| formula | symmetry | theory | K0 [GPa] |
|---|---|---|---|
| triclinic strontium hexaborate | P1, No. 1 | r2SCAN | 164 |